Computed values

Task: estimate the r2SCAN+rVV10 result for PbFCl-type barium fluorobromide.
Answer: rms displacement at 298 K (Ba, c) 0.109 Å, rms displacement at 298 K (Ba, perpendicular to c) 0.095 Å, rms displacement at 298 K (Br, c) 0.120 Å, rms displacement at 298 K (Br, perpendicular to c) 0.117 Å, rms displacement at 298 K (F, c) 0.117 Å and rms displacement at 298 K (F, perpendicular to c) 0.113 Å

Task: estimate the r2SCAN+U result for monoclinic RbVF₄·2H₂O in C2/c.
Answer: rms displacement at 298 K (F, a) 0.139 Å, rms displacement at 298 K (F, b) 0.159 Å and rms displacement at 298 K (F, c) 0.161 Å

Task: estimate the r2SCAN+rVV10 result for monoclinic C₄H₁₂Cl₂FeO₄ in P2₁/c.
Answer: rms displacement at 298 K (Cl, a) 0.156 Å, rms displacement at 298 K (Cl, b) 0.117 Å and rms displacement at 298 K (Cl, c) 0.146 Å

Task: estimate the r²SCAN result for grossite calcium dialuminate.
Answer: rms displacement at 298 K (O, a) 0.082 Å, rms displacement at 298 K (O, b) 0.084 Å and rms displacement at 298 K (O, c) 0.079 Å

Task: estimate the r²SCAN result for tetragonal SrBa₃F₈ in I4/mmm.
Answer: rms displacement at 298 K (Ba, c) 0.090 Å, rms displacement at 298 K (Ba, perpendicular to c) 0.089 Å, rms displacement at 298 K (Sr, c) 0.089 Å, rms displacement at 298 K (Sr, perpendicular to c) 0.090 Å, rms displacement at 298 K (F, c) 0.111 Å and rms displacement at 298 K (F, perpendicular to c) 0.111 Å

Q: What does r²SCAN give for orthorhombic Re₄GdSi₂ in Pnnm?
A: The rms displacement at 298 K (Si, a) is 0.066 Å, the rms displacement at 298 K (Si, b) is 0.063 Å and the rms displacement at 298 K (Si, c) is 0.058 Å.

Task: estimate the r2SCAN+rVV10 result for tetragonal AlIn₄AgTe₈ in P4̄2m.
Answer: rms displacement at 298 K (Ag, c) 0.181 Å, rms displacement at 298 K (Ag, perpendicular to c) 0.182 Å, rms displacement at 298 K (In, c) 0.136 Å, rms displacement at 298 K (In, perpendicular to c) 0.128 Å, rms displacement at 298 K (Al, c) 0.119 Å and rms displacement at 298 K (Al, perpendicular to c) 0.131 Å

Q: What does r2SCAN+rVV10 give for La4N2Te2S in C2/m?
A: The rms displacement at 298 K (Te, a) is 0.099 Å, the rms displacement at 298 K (Te, b) is 0.098 Å, the rms displacement at 298 K (Te, c) is 0.097 Å, the rms displacement at 298 K (S, a) is 0.091 Å, the rms displacement at 298 K (S, b) is 0.090 Å and the rms displacement at 298 K (S, c) is 0.093 Å.

Q: What does r²SCAN give for trigonal Th₂N₂S in P3̄m1?
A: The rms displacement at 298 K (Th, c) is 0.059 Å, the rms displacement at 298 K (Th, perpendicular to c) is 0.060 Å, the rms displacement at 298 K (N, c) is 0.074 Å, the rms displacement at 298 K (N, perpendicular to c) is 0.076 Å, the rms displacement at 298 K (S, c) is 0.076 Å and the rms displacement at 298 K (S, perpendicular to c) is 0.083 Å.

Task: estimate the r²SCAN result for β-magnesium pyrovanadate.
Answer: rms displacement at 298 K (Mg, a) 0.088 Å, rms displacement at 298 K (Mg, b) 0.082 Å, rms displacement at 298 K (Mg, c) 0.084 Å, rms displacement at 298 K (V, a) 0.072 Å, rms displacement at 298 K (V, b) 0.083 Å and rms displacement at 298 K (V, c) 0.076 Å

Task: estimate the r2SCAN+rVV10 result for orthorhombic MgCaBaSbP in Cmc2₁.
Answer: rms displacement at 298 K (P, a) 0.087 Å, rms displacement at 298 K (P, b) 0.103 Å and rms displacement at 298 K (P, c) 0.122 Å

Q: What does r²SCAN give for BiSiF7 in P21?
A: The rms displacement at 298 K (Bi, a) is 0.081 Å, the rms displacement at 298 K (Bi, b) is 0.084 Å, the rms displacement at 298 K (Bi, c) is 0.077 Å, the rms displacement at 298 K (Si, a) is 0.078 Å, the rms displacement at 298 K (Si, b) is 0.081 Å and the rms displacement at 298 K (Si, c) is 0.074 Å.

Task: estimate the r²SCAN result for scheelite-type calcium selenate.
Answer: rms displacement at 298 K (Ca, c) 0.088 Å, rms displacement at 298 K (Ca, perpendicular to c) 0.087 Å, rms displacement at 298 K (Se, c) 0.076 Å, rms displacement at 298 K (Se, perpendicular to c) 0.067 Å, rms displacement at 298 K (O, c) 0.096 Å and rms displacement at 298 K (O, perpendicular to c) 0.092 Å

Q: What does r²SCAN give for Sr2NdBiO6 in P21/c?
A: The rms displacement at 298 K (Sr, a) is 0.091 Å, the rms displacement at 298 K (Sr, b) is 0.087 Å, the rms displacement at 298 K (Sr, c) is 0.094 Å, the rms displacement at 298 K (Nd, a) is 0.071 Å, the rms displacement at 298 K (Nd, b) is 0.068 Å and the rms displacement at 298 K (Nd, c) is 0.073 Å.

Q: What does r²SCAN give for Mg2BN2Cl in Pbca?
A: The rms displacement at 298 K (Mg, a) is 0.097 Å, the rms displacement at 298 K (Mg, b) is 0.110 Å, the rms displacement at 298 K (Mg, c) is 0.113 Å, the rms displacement at 298 K (B, a) is 0.091 Å, the rms displacement at 298 K (B, b) is 0.085 Å and the rms displacement at 298 K (B, c) is 0.084 Å.

Task: estimate the r²SCAN result for orthorhombic AuLa₄LiO₈ in Cmmm.
Answer: rms displacement at 298 K (Au, a) 0.063 Å, rms displacement at 298 K (Au, b) 0.071 Å, rms displacement at 298 K (Au, c) 0.063 Å, rms displacement at 298 K (O, a) 0.085 Å, rms displacement at 298 K (O, b) 0.097 Å and rms displacement at 298 K (O, c) 0.085 Å

Q: What does r²SCAN give for dolomite-type BaSnB₂O₆?
A: The rms displacement at 298 K (O, c) is 0.123 Å and the rms displacement at 298 K (O, perpendicular to c) is 0.095 Å.

Task: estimate the r2SCAN+rVV10 result for trigonal Ag₂SrBaP₂ in P3̄m1.
Answer: rms displacement at 298 K (Ba, c) 0.093 Å, rms displacement at 298 K (Ba, perpendicular to c) 0.095 Å, rms displacement at 298 K (Sr, c) 0.091 Å, rms displacement at 298 K (Sr, perpendicular to c) 0.097 Å, rms displacement at 298 K (Ag, c) 0.110 Å and rms displacement at 298 K (Ag, perpendicular to c) 0.097 Å

Task: estimate the r²SCAN result for monoclinic CdCa₂TeO₆ in P2₁/c.
Answer: rms displacement at 298 K (Ca, a) 0.087 Å, rms displacement at 298 K (Ca, b) 0.080 Å, rms displacement at 298 K (Ca, c) 0.095 Å, rms displacement at 298 K (Cd, a) 0.081 Å, rms displacement at 298 K (Cd, b) 0.074 Å and rms displacement at 298 K (Cd, c) 0.077 Å

Task: estimate the r2SCAN+U result for tetragonal MoSnScO₆ in P4₂nm.
Answer: rms displacement at 298 K (Sc, c) 0.061 Å, rms displacement at 298 K (Sc, perpendicular to c) 0.070 Å, rms displacement at 298 K (Sn, c) 0.053 Å, rms displacement at 298 K (Sn, perpendicular to c) 0.059 Å, rms displacement at 298 K (Mo, c) 0.052 Å and rms displacement at 298 K (Mo, perpendicular to c) 0.056 Å

Task: estimate the r²SCAN result for hexagonal SnCs₂Ge₃O₉ in P6₃/m.
Answer: rms displacement at 298 K (Cs, c) 0.118 Å, rms displacement at 298 K (Cs, perpendicular to c) 0.117 Å, rms displacement at 298 K (Sn, c) 0.062 Å, rms displacement at 298 K (Sn, perpendicular to c) 0.073 Å, rms displacement at 298 K (Ge, c) 0.076 Å and rms displacement at 298 K (Ge, perpendicular to c) 0.072 Å

Q: What does r2SCAN+U give for tetragonal FeK₂P₂O₇ in P4̄2₁m?
A: The rms displacement at 298 K (O, c) is 0.118 Å and the rms displacement at 298 K (O, perpendicular to c) is 0.129 Å.

Q: What does r²SCAN give for wurtzstannite MnCu₂GeSe₄?
A: The rms displacement at 298 K (Ge, a) is 0.099 Å, the rms displacement at 298 K (Ge, b) is 0.098 Å, the rms displacement at 298 K (Ge, c) is 0.095 Å, the rms displacement at 298 K (Se, a) is 0.107 Å, the rms displacement at 298 K (Se, b) is 0.107 Å and the rms displacement at 298 K (Se, c) is 0.102 Å.

Task: estimate the r²SCAN result for CuAlSeS in I212121.
Answer: rms displacement at 298 K (Se, a) 0.094 Å, rms displacement at 298 K (Se, b) 0.089 Å, rms displacement at 298 K (Se, c) 0.092 Å, rms displacement at 298 K (S, a) 0.090 Å, rms displacement at 298 K (S, b) 0.091 Å and rms displacement at 298 K (S, c) 0.093 Å

Q: What does r²SCAN give for Rb2Pt(CN)4 in Imma?
A: The rms displacement at 298 K (Rb, a) is 0.195 Å, the rms displacement at 298 K (Rb, b) is 0.167 Å, the rms displacement at 298 K (Rb, c) is 0.179 Å, the rms displacement at 298 K (Pt, a) is 0.182 Å, the rms displacement at 298 K (Pt, b) is 0.135 Å and the rms displacement at 298 K (Pt, c) is 0.144 Å.

Task: estimate the r2SCAN+rVV10 result for tetragonal Ga₂SeS₂ in I4₁md.
Answer: rms displacement at 298 K (Ga, c) 0.111 Å, rms displacement at 298 K (Ga, perpendicular to c) 0.108 Å, rms displacement at 298 K (Se, c) 0.118 Å, rms displacement at 298 K (Se, perpendicular to c) 0.155 Å, rms displacement at 298 K (S, c) 0.108 Å and rms displacement at 298 K (S, perpendicular to c) 0.105 Å

Task: estimate the r²SCAN result for Co8Ir in I4/mmm.
Answer: rms displacement at 298 K (Co, c) 0.067 Å, rms displacement at 298 K (Co, perpendicular to c) 0.067 Å, rms displacement at 298 K (Ir, c) 0.060 Å and rms displacement at 298 K (Ir, perpendicular to c) 0.060 Å

Task: estimate the r²SCAN result for orthorhombic Ti₂GeSi₃ in Pmmn.
Answer: rms displacement at 298 K (Ti, a) 0.058 Å, rms displacement at 298 K (Ti, b) 0.059 Å, rms displacement at 298 K (Ti, c) 0.060 Å, rms displacement at 298 K (Ge, a) 0.063 Å, rms displacement at 298 K (Ge, b) 0.059 Å and rms displacement at 298 K (Ge, c) 0.080 Å

Task: estimate the r²SCAN result for monoclinic Sm₃SbO₃ in C2/m.
Answer: rms displacement at 298 K (Sm, a) 0.079 Å, rms displacement at 298 K (Sm, b) 0.072 Å, rms displacement at 298 K (Sm, c) 0.081 Å, rms displacement at 298 K (Sb, a) 0.084 Å, rms displacement at 298 K (Sb, b) 0.084 Å and rms displacement at 298 K (Sb, c) 0.085 Å

Task: estimate the r²SCAN result for monoclinic GdCsP₄O₁₂ in P2₁/c.
Answer: rms displacement at 298 K (P, a) 0.077 Å, rms displacement at 298 K (P, b) 0.075 Å, rms displacement at 298 K (P, c) 0.074 Å, rms displacement at 298 K (O, a) 0.101 Å, rms displacement at 298 K (O, b) 0.102 Å and rms displacement at 298 K (O, c) 0.101 Å

Task: estimate the r2SCAN+rVV10 result for HfTe3 in P21/m.
Answer: rms displacement at 298 K (Hf, a) 0.090 Å, rms displacement at 298 K (Hf, b) 0.081 Å, rms displacement at 298 K (Hf, c) 0.087 Å, rms displacement at 298 K (Te, a) 0.089 Å, rms displacement at 298 K (Te, b) 0.098 Å and rms displacement at 298 K (Te, c) 0.104 Å

Q: What does r²SCAN give for Cu6WSiS8 in P63mc?
A: The rms displacement at 298 K (S, c) is 0.091 Å and the rms displacement at 298 K (S, perpendicular to c) is 0.095 Å.